DFT results

Compound & Space group & Theory & Remark & Highest optical phonon frequency at Γ [1/cm] \\
\hline
orthorhombic Mo₂Ru₃Al & Cmmm & GGA-PBEsol & without LO-TO splitting & 385 \\